Computed values

compound; symmetry; theory; result
LuOCl; P4/nmm; optB86b-vdW; volume 15.9 Å³/atom
Rb2CuF4; I4/mmm; r2SCAN; energy of formation -2.53 eV/atom
La4Mn3O12; I4/m; PBE; energy of formation -2.58 eV/atom
ScMgCo3Ni; R3m; r2SCAN; "largest atomic moment 1.65 μB; magnetisation 0.59 T; size of the spin polarisation at Fermi level 60 %; lead of parallel spins over the best other order 18.7 meV per magnetic atom"
CoBC4N4; P4_2/mcm; r2SCAN; energy of formation 0.13 eV/atom
Ba3Ga4Si2; P-62m; r2SCAN; energy of formation -0.58 eV/atom
LuAuBi; Pnma; r2SCAN; volume 25.0 Å³/atom
Rb2VO3; Cmcm; r2SCAN+U; density 3.71 g/cm³